First-principles data

α-pentatantalum trisilicide in #140 by DFT (r2SCAN) → permittivity at 633 nm (ε1) 6.6, permittivity at 633 nm (ε2) 24
CuRh₄Zr₅ in #123 by DFT (r2SCAN) → permittivity at 633 nm (ε1) -6.8, permittivity at 633 nm (ε2) 12
Sc6Si2Te3Se in C2/m by DFT (r2SCAN) → permittivity at 633 nm (ε1) 4.3, permittivity at 633 nm (ε2) 12
SnGaBa in #194 by DFT (r2SCAN) → permittivity at 633 nm (ε1) 8.6, permittivity at 633 nm (ε2) 20